{"compound": "bimolecular surface reaction of RuCl2(CO)3 and SiH3 adsorbates to RuCl(CO)3 and SiH3Cl adsorbates on the (0001) face of ruthenium", "method": "harmonic transition-state theory on r2SCAN+rVV10//rev-vdW-DF2", "remark": "the same calculation in rev-vdW-DF2 missed its lab check on barriers; only an estimate, as no saddle converged; a reactant or product has no intact minimum", "log10 of the forward reaction rate per site in s⁻¹ at unit coverages and 200 °C": 1.6, "log10 of the forward reaction rate per site in s⁻¹ at unit coverages and 300 °C": 3.4, "log10 of the forward reaction rate per site in s⁻¹ at unit coverages and 400 °C": 4.7}